Calculated properties

Q: What does r2SCAN give for V12Si3As in Pmmm?
A: The ρ × λ (worst axis) is 12.6 ×10⁻¹⁶ Ω m² and the current spin polarisation P is -15 %.